Computed values

Formula & Space group & Functional & Remark & Result \\
\hline
gallium bismuth arsenide Ga$_4$Bi$_3$As & I$\bar{4}$2m & DFT (r2SCAN) & with spin-orbit coupling & energy above competing phases 33 meV/atom \\
barium ruthenium oxide BaRu$_2$O$_8$ & C2/m & r2SCAN+DMFT at 600 K, paramagnetic, with an assumed rate for phonons & - & resistivity at 600 K by DMFT 615 μΩ cm; Seebeck coefficient at 600 K by DMFT -37 μV/K \\